Simulation summary

[r2SCAN+D4] GaRhI₆ in F222, orthorhombic: mean atomic volume = 34.5 Å³/atom